{"compound": "ferroelectric Pca2_1 HfO2(001) film sandwiched between N-terminated NbN(111) electrodes under short-circuit conditions", "system": "8 cation planes thick, rock-salt NbN strained to fit the film, abrupt single-domain model, polarization counted from cubic fluorite, at the interface that the polarization points toward", "method": "r2SCAN+rVV10", "remark": "not checked against measurements; an electrode reconstructed; the film reconstructed here", "O(film)–Nb(electrode) contacts per unit interface area [per nm²]": 2.5, "shortest O(film)–Nb(electrode) distance [Å]": 2.03, "mean separation of film O and electrode Nb atoms in contact across the interface [Å]": 2.03, "Hf(film)–N(electrode) contacts per unit interface area [per nm²]": 15.3, "shortest Hf(film)–N(electrode) distance [Å]": 2.28, "mean separation of film Hf and electrode N atoms in contact across the interface [Å]": 2.53}
{"compound": "tetragonal-phase (P4mm) KNbO3(001) with NbO2-terminated SrNbO3(001) top and bottom contacts shorted together", "system": "17 cation planes thick, ending in KO, cubic perovskite SrNbO3 strained to fit the film, abrupt single-domain model, polarity named as it started, at the interface that the polarization points away from", "method": "r2SCAN+rVV10", "remark": "not checked against measurements; the film lost most of its polarization as it relaxed", "O(film)–Nb(electrode) contacts per unit interface area [per nm²]": 6.3, "shortest O(film)–Nb(electrode) distance [Å]": 1.85, "mean separation of film O and electrode Nb atoms in contact across the interface [Å]": 1.85, "K(film)–O(electrode) contacts per unit interface area [per nm²]": 25.4, "shortest K(film)–O(electrode) distance [Å]": 3.02, "mean separation of film K and electrode O atoms in contact across the interface [Å]": 3.02}